Compound; Space group; Method; Remark; Energy of mixing from MgPbSSe and MgPbTeSe in the C2/m structure [meV/atom]
Mg4Pb4TeS3Se4; P1; r²SCANh; doubtful: it includes the strain energy of another functional's geometry; 10.47